hydroxylated wurtzite ZnO(0001), with 5.6 bridging OH per nm², O atom (in HO2; bonded to H and O, and to Zn of the surface; donating an H bond to O) of the adsorbed product of the step OH* + H2O2 → OOH* + H2O, coverage 0.92 per nm²; HSE06 ΔSCF on r2SCAN+rVV10 geometries (remark: not checked against measurements; the slab has an unscreened polarization field; the product may have lower forms; less sure, as electrons probably drifted into a level that the hole pulls down); O 1s core-level shift with respect to O bound to H and another O in gaseous H2O2 -5.18 eV
In3AlAs4 (P-43m), Ir on Al's site, an ordered alloy; DD-RSH-CAM; spectral width of the emission at T = 300 K (h⁺ capture, initial q = 0) 0.21 eV
Ti2CN (I41/amd), Zn migration by the vacancy mechanism, an ordered alloy, on Ti's site, paired with a vacancy of Ti; r²SCAN; Bader charge of Zn in the lowest-energy configuration 1.10 e; magnetic moment of Zn in the lowest-energy state 0 μB; defect-induced volume change upon relaxation, lowest-energy state -0.4 Å³; shortest Zn-C distance in the lowest-energy state 2.14 Å; shortest Zn-N distance in the lowest-energy state 2.22 Å
rutile TiO2 (#136), Tc_Ti, spin-polarized, total moment 3 μB at charge state 0 and 2 μB at charge state -1; HISS (remark: a lower electronic state was found; depends on the cell's size; the host also self-traps holes; such barriers missed their lab check, and real ones can be far lower); classical hole capture barrier at charge -1 from the configuration coordinate diagram 1.76 eV; hole capture barrier from Marcus theory (initial charge state -1) 1.78 eV
HfO2 (Pca21), Zr on Hf's site next to interstitial O, charge +1, spin 1/2, about C1 symmetry, nucleus: O with 3 Hf at 2.06 to 2.15 Å, 2.54 Å from the atom with the most spin; r2SCAN on HSE06 geometries (remark: this charge is never the stable one; the electron may be partly the host's own); quadrupolar coupling constant χ of oxygen-17 2.37 MHz; spin density integrated over the atom's Voronoi cell 0.047 electrons
Pca2₁ HfO2 with 6.25% Lu on cation sites, compensated by vacancies on 1.56% of O sites, lattice-matched to the polar phase's (001) plane under -2% biaxial strain, own minimum-energy orientation, cation disorder from a single Hf30Lu2O63 SQS; PBEsol (remark: not checked against measurements); energy above the polar Pca2_1 film -24.2 meV per formula unit
CuAl (#12), Cl_i, with one Cu atom displaced from its lattice site, β = 125°; LAK + defect scattering theory (remark: not checked against measurements; less reliable, as a host atom has left its site); Tr(Δρ0)/(3c) (c → 0) 26.3 μΩ cm per at.%
cuprite (Cu2O), V_Cu, μ_tot(q = 0) = 1 μB, μ_tot(q = -1) = 0 μB, q = 0 in a metastable atomic configuration; HISS (remark: such barriers missed their lab check, and real ones can be far lower); hole capture barrier from Marcus theory (initial charge state -1) 0.33 eV
periodic (111) heterostructure of alternating B1-phase SrO and BaO layers, cation planes per layer: 3/1, stress: 0, space group: R-3m, axes: pseudocubic, a ≤ b ≤ c; PBEsol on r2SCAN+rVV10 geometries (remark: not checked against measurements); average a-axis dynamical effective charge of strontium 2.47 e; bb component of the Born effective charge tensor averaged over Sr sites 2.47 e; mean Sr Born charge Z* parallel to the c axis 2.47 e; average a-axis dynamical effective charge of barium 2.72 e; bb component of the Born effective charge tensor averaged over Ba sites 2.72 e; mean Ba Born charge Z* parallel to the c axis 2.72 e
amorphous In-Ga-Zn oxide (In:Ga:Zn = 2:3:1), O atom (bonded to 1 In, 1 Ga and 1 Zn; 2.85 Å from the defect) at an O vacancy (charge +2; the missing O was bonded to 2 Ga and 1 Zn; nearest metals Zn at 2.2 Å, In at 2.5 Å, Ga at 2.7 Å, Ga at 3.0 Å and Zn at 3.2 Å); r²SCAN (remark: not checked against measurements; a learned potential made the glass; without the cell's charged background, about 0.2 eV higher per unit of positive charge; with the core hole its sign may differ); initial-state ΔBE(O 1s) vs. the O mean in the defect-free film -0.21 eV; O 1s binding energy shift in the initial-state approximation, relative to the same atom without the defect -0.09 eV
reaction MoO2(acac)2* + O* → MoO2(CH3C(O)CC(CH3)O)(acac)* + OH* on Mo(110) precovered with 4.6 O per nm², 1.75 nm² cell, acac: acetylacetonate; r2SCAN+rVV10//rev-vdW-DF2 (remark: the same calculation in rev-vdW-DF2 missed its lab check on clean surfaces' barriers; the clean surface's cell may differ in width); change in transition-state energy from the clean surface, with both energies relative to the gas 0.81 eV
GaN, Zn_Ga–Li_i pair, charge 0, atom: Zn with 4 N at 1.93 to 2.11 Å and 1 Li at 2.24 Å, part of the defect; PBEsol ΔSCF on r2SCAN geometries (remark: such values missed their lab check, which had only other elements); Zn 2p BE shift referenced to the zinc-on-gallium defect with charge -1 0.77 eV
C2H4⁺ + Cr(CO)5 + 2e⁻ fragmentation channel of gas-phase Cr(C2H4)(CO)5 under electron impact; B2GP-PLYP-D3(BJ)//ωB97X-D3(BJ) (remark: not checked against measurements); 0 K thermochemical limit for the reaction 11.65 eV
Ru (#194), Be solute; r²SCAN (remark: this method missed its lab check on differences between solutes); activation energy for vacancy-mediated diffusion at equilibrium, referenced to the most stable site 4.27 eV
amorphous indium gallium oxide with an atomic In:Ga ratio of 1:5, O atom (bonded to 1 In and 2 Ga; 3.34 Å from the defect) at interstitial H (charge -1; as a hydroxyl; nearest metals Ga at 2.6 Å, Ga at 2.6 Å, Ga at 2.8 Å, Ga at 2.8 Å and In at 3.0 Å); r²SCAN (remark: not checked against measurements; a learned potential made the glass; the structure isn't a minimum in HSE06; metals trap two of the electrons, and in HSE06 such forms are almost never as stable as charge +1; includes a lasting rearrangement of the glass; without the cell's charged background, about 0.2 eV higher per unit of positive charge; with the core hole its sign may differ); initial-state ΔBE(O 1s) vs. the O mean in the defect-free film 0.30 eV; O 1s binding energy shift in the initial-state approximation, relative to the same atom without the defect 0.46 eV
m-ZrO2, C_O–N_O pair, charge +2, spin 1/2, on the O site with 3 Zr at a mean 2.09 Å and the O site with 3 Zr at a mean 2.09 Å, about C1 symmetry, nucleus: C with 1 N at 1.23 Å and 2 Zr at 2.29 to 2.41 Å, part of the defect and with the most spin; HSE06; smallest-magnitude principal value of the ¹³C hyperfine tensor -19.3 MHz; A(¹³C) principal value (second largest in magnitude) -20.6 MHz; A(¹³C) principal value (largest in magnitude) 90.1 MHz; core spin-polarisation contribution to the ¹³C Fermi contact term -40.3 MHz
reaction Al(CH3CH(CH2)CH3)3I* → Al(CH3CH(CH2)CH3)3* + I* on Al/Cu-terminated θ-CuAl2(101); r2SCAN+rVV10//rev-vdW-DF2 (remark: this method puts whole depositions too far uphill); reaction energy with each species adsorbed separately -0.28 eV
a shorted capacitor of polar (Pca21) Hf0.5Zr0.5O2 (001) between Ti-ended TiN(111) electrodes, 8 cation planes thick, ordered alloy, rock-salt TiN strained to fit the film, abrupt single-domain model, polarization counted from cubic fluorite, with Ta in place of all the outermost cations and 1/2 O added for each outermost cation at its top interface; r2SCAN+rVV10 (remark: not checked against measurements); difference in electron barrier height averaged over both contacts (upward minus downward polarisation) 0.21 eV; [E(P↑) − E(P↓)]/A -0.55 J m-2; top-electrode voltage needed to cancel the built-in energy bias between the two polarities, to first order 0.55 V
ZrO2:Tb (18.8 cat%) in the monoclinic P21/c phase with compensating V_O on 4.69% of sites, relaxed lattice parameters and positions (zero stress), one Zr26Tb6O61 SQS, no configurational averaging; HSE06 (remark: not checked against measurements); orientationally averaged ε∞ 4.32
C on Ga's site with added H near the interface of Si3N4 on the polar faces of GaN, Ga-face GaN(0001)/Si3N4, interface no. 1, 3.7 Å on the GaN side; r²SCAN (remark: one site in one model; not checked against measurements); energy required to remove the H atom to a free neutral atom at fixed defect charge 0 3.76 eV; binding energy relative to an isolated H atom with the Fermi level at the conduction band minimum of GaN (positive = bound) 3.76 eV
hydroxylated α-Al2O3(1-102), with 4.1 terminal OH and 4.1 bridging OH per nm², C atom (in C2H5S; bonded to 3 H and C) of reacted EtSH (split into C2H5S (on Al) and H (on O)), coverage 0.82 per nm²; r2SCAN ΔSCF on r2SCAN+rVV10 geometries (remark: its lab check passed, but had no case like this; other products may be lower); binding energy Eb of the carbon 1s level with respect to the vacuum level of the surface without adsorbates (calibrated to one measured line) 289.80 eV
cubic BN, N_B, μ_tot(q = -1) = 1 μB, μ_tot(q = -2) = 0 μB, q = -2 in a metastable atomic configuration; DD-r2SCAN; (-2/-1) thermodynamic transition level above the valence band edge 5.86 eV; (-2/-1) thermodynamic transition level below the conduction band edge 0.82 eV
reaction H2* → 2 H* on Al-terminated RuAl(100) precovered with 20.5 H per nm², in-plane cell area 1.07 nm²; RPBE//rev-vdW-DF2 (remark: not checked against measurements); reaction energy with each species adsorbed separately 0.22 eV
amorphous In-Ga-Zn oxide (In:Ga:Zn = 1:3:6), O atom (bonded to 2 Ga and 1 Zn; 3.21 Å from the defect) at an O vacancy with one H 3.7 Å away (charge -1; as H on metal; the missing O was bonded to 1 Ga and 3 Zn; the metals nearest to the vacant site are Ga at 1.3 Å, Ga at 1.7 Å, Zn at 2.3 Å, Zn at 3.3 Å and Zn at 3.4 Å); LAK on r2SCAN geometries (remark: such values missed their lab check; a learned potential made the glass; metals trap two of the electrons, and in HSE06 such forms are almost never as stable as charge +1); ¹⁷O quadrupolar coupling constant C_Q 4.16 MHz